First-principles data

At the PET-OMat-S (machine-learned potential) level, DyRhIn5 (P4/mmm) shows a mean atomic volume of 23.4 A^3/atom.